DFT results

r2SCAN predicts that Hf2TiNi4Si4 (Immm, No. 71) has a nearest neighbours (Ni–Si) of 2.29 Å, a nearest neighbours (Ti–Si) of 2.62 Å and a nearest neighbours (Hf–Ni) of 2.75 Å.
r2SCAN gives LaVSe3 (Pnma, No. 62) a nearest neighbours (V–Se) of 2.42 Å and a nearest neighbours (La–Se) of 3.10 Å.